Computed values

Crystal & Space group & Functional & Remark & Theoretical band gap [eV] \\
\hline
MgCu2GeSe4 & I-42m, tetragonal & DFT-LDA & doubtful: the gap is so narrow that the bands may be crossed or inverted & 0.09 \\